Simulation summary

When PdIn4 (#229) is calculated with r²SCAN, for the best-conducting or the mean polarisation, the energy of the first plasmon for the polarisation of highest conductivity or averaged over polarisations is 11.62 eV.
When BaTl4 (C2/m) is calculated with r²SCAN, for the best-conducting or the mean polarisation, the energy of the first plasmon for the polarisation of highest conductivity or averaged over polarisations is 9.47 eV.